Computed values

C9H7N5 (P-1), at 4.5 GPa
functional: evGW0@PBEsol
calculated E<sub>g</sub>: 5.8 eV